| crystal | space group | theory | lowest ω$_{opt}$(Γ) (< 0 if imaginary) [cm^-1] |
|---|---|---|---|
| Mg2PbSnS4 | Cmmm | PET-OMAD-S (machine-learned potential) | 11.48 |